Simulation summary

1. Ga2AlInAs2Sb2 (C2/m): PET-OMAD-S (machine-learned potential) compression modulus 47 GPa
2. NbSn3S8 (C2/m), sheet, 2 layers: r2SCAN+D3(BJ) (remark: doubtful: the cells may differ in a second way, such as a distortion that only some of them made, so their differences needn't come from the stated change) work function 5.8 eV